- Ti2Si (P-62m, #189): DFT-HSE06 (remark: doubtful: it includes the strain energy of another functional's geometry) formation energy -0.75 eV per atom
- TiPd5P (P4/mmm): DFT-HSE06 elastic constant C33 287.1 GPa, elastic constant C44 59.94 GPa, Poisson's ratio (Hill average) 0.367, longitudinal speed of sound in a polycrystal 5.193 km/s, transverse speed of sound in a polycrystal 2.379 km/s, elastic Debye temperature 325.1 K
- Ta5WLi4 (Cmmm, #65): MACE-MPA-0 (machine-learned potential) (remark: doubtful: it relaxed to a cell whose proportions differ from the given one's by over 8%) elastic Debye temperature 169.9 K
- ScZr3Ga2 (P-4m2): DFT-r2SCAN calculated band gap 0.00 eV
- CuSbS (Pnma, #62), in the CuSbSe lattice: DFT-HSE06 calculated band gap 0.78 eV
- YGa4AlP6 (P3m1, #156): DFT-r2SCAN mean electronic relative permittivity 8.998, long-wavelength refractive index (mean over directions) 3.000
- SrAl4O7 (C2/c, #15): DFT-r2SCAN shortest distance from Al to its first shell of neighbours 1.723 Å, longest distance from Al to its first shell of neighbours 1.810 Å
- RbCa2TaO5 (Immm, #71): DFT-PBEsol elastic Debye temperature 458.7 K